DFT results

Zn2SiO4-V in Imma, (001) in-plane biaxial strain of -3% | PET-OMAD-S (machine-learned potential) | strain energy E_s: 17.11 meV/atom | mean in-plane stress σ_∥ (positive = tensile): -9.757 GPa